Computed values

Within HSE06@PBE, a sheet of WMoS4 is found to have an E_vac − E_CBM of 3.73 eV.
A sheet of Sn2SSe was studied in PBE, where its E_vac − E_CBM equals 3.28 eV.
A sheet of HfSn2SSe5 (+0.5% uniaxial strain along a shortest lattice vector) was studied in HSE06@PBE (remark: doubtful), where its E_vac − E_CBM equals 5.44 eV.
A free-standing 2D crystal of ScBiSb₂Te₆ was studied in PBEsol (remark: doubtful), where its E_vac − E_CBM equals 4.03 eV.